First-principles data

1. ordered Sn0.25Ge0.75Te (Pm-3m): LDA (remark: doubtful: the cell and its end members may not have kept one structure) energy of mixing from SnTe and GeTe in the Fm-3m structure 23.63 meV/atom